Computed values

r²SCAN predicts that La2Al3Ge2 in C2/m has a G of 47.0 GPa, a modulus of elasticity in tension of 116 GPa, a negative ratio of transverse to axial strain of 0.23, a volumetric mass density of 5.33 g/cm3, a bulk modulus under hydrostatic loading of 71.5 GPa and a universal anisotropy of 0.38. r²SCAN gives Zn₅Fe₂ in P4/mbm a logarithmic volume derivative of the magnetic moment of 0.92 and a bulk modulus under hydrostatic loading of 103 GPa.